DFT results

the study of a defect (r2SCAN, against HSE06's band edges) gives the point defect Hᵢ in BaSi₃O₇ (P2₁) a defect's formation energy in mid-gap, under the growth that favours it of 0.65 eV.
r2SCAN+rVV10 gives BaSc₂Hf₄Se₁₂ (P3̄1m) a shear modulus of 23 GPa and a Young's modulus of 57 GPa.
r2SCAN+rVV10 gives the (211) surface of BaMgI₄ (I4₁/a) a surface energy of 0.27 J/m2.
the study of adsorption in BEEF-vdW (on RPBE's structures) gives the (100) surface of Ni₃InAs (Pbcm) a spread of the adsorption energy of H over BEEF-vdW's ensemble of 0.08 eV, a spread of the adsorption energy of CO over BEEF-vdW's ensemble of 0.31 eV and a spread of the adsorption energy of H less that of CO over BEEF-vdW's ensemble of 0.29 eV.
QSGW predicts that ZnSbO₃F (Cm) has a least direct gap by QSGW of 4.94 eV.
r2SCAN+rVV10 predicts that Cs₂GaAlTe₄ (C2) has a volume of 39.8 Å³/atom.
r2SCAN gives Co₆ZnGa₅ (P3̄m1) a largest atomic moment of 0.95 μB, a magnetisation of 0.00 T, a size of the spin polarisation at Fermi level of 0.00 % and a lead of parallel spins over the best other order of -38 meV per magnetic atom.
HSE06 predicts that MnV2O3 (C2/m) has a calculated band gap of 2.76 eV.
r2SCAN predicts that MgCuGa₂ (P4/mmm) has a shear modulus of 21 GPa and a Young's modulus of 57 GPa.
r2SCAN+U gives CaV₇O₈ (Fm3̄m) a density of 5.19 g/cm³ and an energy above competing phases of 37 meV/atom.
r2SCAN predicts that the (110) surface of NaLiGd₂Si₄N₈ (Pca2₁) has a surface energy of 2.16 J/m2.
r2SCAN predicts that Fe₅GaGe₂ (I4/mmm) has a bulk modulus of 134 GPa.
r2SCAN predicts that Zr₂NiSi₄SbTe (Cmmm) has a formation energy of -0.62 eV/atom.
r2SCAN gives LuY₄Co₄Al₃ (Pmc2₁) a calculated band gap of 0.00 eV.
r2SCAN gives Ra2CeO4 (I4/mmm) a shear modulus of 38 GPa and a Young's modulus of 101 GPa.
PBEsol gives Na₂Ho₃Ir₄Sn₄Si₆ (P4/mbm) (face: (0 0 1)) (remark: with most of the surface rearranged) a mean surface energy of the equilibrium shape of 1.08 J/m², a share of the equilibrium shape on its main form of face of 29 %, a flatness of the equilibrium shape of 1.03, an elongation of the equilibrium shape of 1, a sphericity of the equilibrium shape of 0.96 and a formation energy of a 5 nm particle of -0.354 eV per atom.
r2SCAN gives HgGeF₆ (R3̄) a density of 6.00 g/cm³, an energy above competing phases of -90 meV/atom and a cohesive energy of 3.48 eV/atom.
r2SCAN predicts that Ti₂WAl (Fm3̄m) has a bulk modulus of 166 GPa.
r2SCAN gives PbZn(BO₃)₂ (P2₁/c) a shear modulus of 62 GPa and a Young's modulus of 164 GPa.
r2SCAN predicts that NaHf2B5 (R-3m) has a formation energy of -0.76 eV/atom.
r2SCAN predicts that the (112) surface of Sr₂IrSbO₆ (P2₁/c) has a surface energy of 1.33 J/m2.
r2SCAN gives GaOCl (Pca2₁) an electrons' distance to the next band at their edge of 3.13 eV, a holes' least distance to the next band, among the states near their edge of 0.01 eV, a hole mass in the lightest direction of 2.10 mₑ, a hole mass in the heaviest direction of 11.47 mₑ, a distance from the holes' edge to the other spin's of 0.00 eV and a holes' distance to the next band at their edge of 0.13 eV.
the study of doping limits (r2SCAN+rVV10, against HSE06's band edges) gives NaSiSe2 (P2/m) a p-type doping limit above the valence-band top of 0.08 eV, a n-type doping limit below the conduction-band bottom of 0.20 eV and a lower doping limit of 0.08 eV.
derived from HSE06, and from the study of self-trapping (r2SCAN+rVV10, with the carrier's self-interaction removed), with any spin-orbit correction gives CsRb(SH)(SeH) (Pm) a calculated band gap, with any spin-orbit shift, less the depth of the self-trapped hole's level of 1.53 eV.
the study of a defect (r2SCAN, against HSE06's band edges) gives the point defect Vac_Cu in CuHgBeAlTe₄ (I4̄) a defect's formation energy in mid-gap, under the growth that favours it of -0.35 eV.
G₀W₀@r2SCAN (with r2SCAN's spin-orbit coupling added) predicts that HgZnSi₂As₄ (I4̄) has a calculated least direct gap by G0W0 with spin-orbit coupling of 1.46 eV and a calculated excess of the least direct gap over the band gap by G0W0 with spin-orbit coupling of 0.00 eV.
r2SCAN predicts that La2HgTiO6 (P21/c) has a formation energy of -2.96 eV/atom.
r2SCAN predicts that Ti₅Mo₂Zn₂C₆ (P3̄m1) has a magnetic moment of 0.00 μB/atom.
r2SCAN gives ScFe2Rh4Hg2H (I4/mmm) a largest atomic moment of 3.43 μB, a magnetisation of 0.00 T, a size of the spin polarisation at Fermi level of 0.00 % and a lead of parallel spins over the best other order of -62.6 meV per magnetic atom.
HSE06 gives K₂H₂C(CO₃) (Cmcm) a calculated band gap of 5.15 eV.
r2SCAN predicts that Nb5Se4 (I4/m) has a volume of 18.9 Å³/atom.
r2SCAN predicts that Ca2Pd2Ge3 (Cmcm) has a mean energy of a set of vacancies of 1.25 eV.